Calculations on InGa6N5As2 (R3m, #160) with r²SCAN yield a formation enthalpy of -0.3 eV/atom.

Calculations on Sr5Ag (P4/mmm, #123) with HSE yield a calculated E_g of 0.0 eV.

Calculations on MgZn5Se2Te4 (P3m1, #156) with GGA-PBEsol yield a volume per atom of 27 Å^3/atom.

Calculations on BaCu2O3 (Cmmm, #65) with rMS-RPBEl yield a D(E) averaged from about 0.2 eV below to about 0.2 eV above E_F of 0.291 states/eV per atom.

Calculations on CH7N7O4 (Pc, #7) (-3% biaxial strain in the (001) plane) with HSE06+D3(BJ) yield a CBM effective mass of 5.82 m_0.

With BEEF-vdW, we obtain for TiMnCoSn (F-43m) a formation enthalpy of -0.2 eV/atom.

Calculations on Cr4NiGaC2 (P-6m2, #187) (-0.75% uniaxial strain along [11-20]) with GGA-PBEsol yield a reflectance at 589 nm of 59.08 %, a refractive index at a wavelength of 589 nm of 3.383, an absorption index k at 589 nm of 3.722, a refractive index at a wavelength of 193 nm of 1.665 and an absorption index k at 193 nm of 2.878.

With PET-MAD-S 1.6 (machine-learned potential), we obtain for Y3Ru2In (P4/mmm, #123) an elastic constant C44 of 43.14 GPa, a Poisson's ratio ν_H in the Hill approximation of 0.273, a polycrystalline longitudinal elastic wave velocity v_l of 4.445 km s⁻¹, an isotropic aggregate V_S of 2.486 km s⁻¹ and an elastic Debye temperature θ_D of 295.2 K.